tetragonal Hf3SrBa2O9 in P4/mmm, No. 123 / PBE / electron effective mass 0.48 m_e
AlN in F-43m / PBE / theoretical band gap 3.3 eV [observed: band gap = 5.34 eV (zinc blende, indirect)]
rhombohedral GaBP2 in R3m, No. 160, on the lattice of AlBP2 / LDA / shear modulus (Hill average) 82.27 GPa / Young's modulus (Hill average) 197.9 GPa / elastic constant C11 216.2 GPa / elastic constant C12 51.12 GPa / elastic constant C13 47.21 GPa
orthorhombic Al6Ta2Nb in C222, No. 21 / PBEsol / volume 17 Å³/atom
rhombohedral ordered RuSn0.25Si0.75 in R3, No. 146 / PBEsol / elastic constant C44 100.7 GPa / Poisson's ratio (Hill average) 0.300 / longitudinal speed of sound in a polycrystal 6.111 km/s / transverse speed of sound in a polycrystal 3.269 km/s / elastic Debye temperature 451.3 K
hexagonal stannic sulfide in P63/mmc, No. 194 / LDA (remark: doubtful) / density of states within about 0.2 eV of the Fermi level 0.206 states/eV per atom
orthorhombic Mn2Zr3Ge6 in Pmmn, No. 59 / PBE / volume 17 Å³/atom
C54 titanium digermanide, +0.75% uniaxial strain along [010] / PBE / density of states within about 0.2 eV of the Fermi level 0.355 states/eV per atom
Mg2TeS in P-4m2 / PBE / volume 28 Å³/atom
trigonal Sc2YN3 in P-3m1, No. 164, +1% uniaxial strain along [0001] / r²SCAN (remark: without LO-TO splitting) / highest zone-center phonon 631 cm-1
BiSbCl3I3 in P3 / PBE+D3(BJ) (remark: without LO-TO splitting) / highest zone-center phonon 205 cm-1
monoclinic TaTi3O8 in P2/m, No. 10, on the lattice of Ti3VO8 / PBE (remark: doubtful) / density of states within about 0.4 eV of the Fermi level 0.344 states/eV per atom / spin polarisation near the Fermi level 19.21 %